3C-SiC (F-43m) with Se on 6.25% of the C sites (3.0×10²¹ cm⁻³) (periodic array of neutral dopants, at the undoped r2SCAN lattice, no spin-orbit coupling) was studied in TASK on r2SCAN geometries (remark: not checked against measurements), where its valence-band shift ΔEv relative to the undoped crystal, aligned at the host cores equals -0.151 eV, its Bloch spectral weight of the VB edge equals 98 %, its Se character of the VBM equals 7.9 %, its doping-induced conduction band edge shift (aligned at the host cores) equals -0.419 eV, its retained spectral weight at the conduction band minimum (CBM) equals 98 % and its CBM weight on Se equals 4.5 %.